Crystal	Space group	System	Theory	Theoretical band gap [eV]
CaSrSb	I4/mmm	-	LAK	0.0
NaAuC2	C2/m	-	PBEsol	0.9
BaCaAs2	P-6m2	-	rVV10	0.0
Zn5SSe3Te	R3m	-	GW (G0W0@r2SCAN)	1.6
TiGeO4	I-4m2	-	GW (G0W0@PBE)	4.3
NbZr3C4	Pmmm	in the unit cell of NbTi3C4	HSE06	0.0
KZrF5	Immm	-1.5% biaxial strain parallel to (001)	PBEsol	6.1
Sc2Co3Ga	R-3m	pressure: 5 GPa	HSE03	0.0